DFT results

Si(OH)₃–OSi(OH)₃ + H2O (aqueous Si–O cleavage, SiO₂ cluster model), in neat water with 3 additional explicit waters, associative route / B3LYP-D4/C-PCM (remark: this method missed its lab check) / rise in G at 25 °C evaluated between the same two points as the ωB97M-V barrier: 76.7 kJ/mol
attack by H₂O₂, with retention of its O–O bond, that ruptures the Si–O bond of a Si(OH)₃-OSi(OH)₃ cluster representing SiO₂ in aqueous medium, 1 M etchant, 3 more waters treated explicitly, associative channel / B3LYP-D4/C-PCM (remark: this method missed its lab check) / rise in G at 25 °C evaluated between the same two points as the ωB97M-V barrier: 77.2 kJ/mol